Formula  Case  Theory  Remark  Energy of the molecule beside the bond before it reacts (relative to the free gas and the empty glass) [eV]
non-crystalline Zn₂SiO₄  reaction Zn-O + HF → Zn-F + H-O of one molecule with one Zn-O bond, at one 1.95 Å bond picked as typical, with the attacked Zn bonded to 4 O, and the leaving O to 1 Si and 2 Zn at angles of 109° and 135° to the bond  PBE0-D3(BJ) on r²SCAN+rVV10 geometries  not checked against measurements; a learned potential made the glass; the search is unsure in glasses with a metal  -0.21
non-crystalline La₂Hf₂O₇  reaction Hf-O + NH3 → Hf-NH2 + H-O of one molecule with one Hf-O bond, at one 2.02 Å bond picked as typical, with the attacked Hf bonded to 6 O, and the leaving O to 2 Hf and 1 La at angles of 104° and 138° to the bond  r²SCAN on r²SCAN+rVV10 geometries  not checked against measurements; a learned potential made the glass; other bonds change too; the search is unsure in glasses with a metal  1.40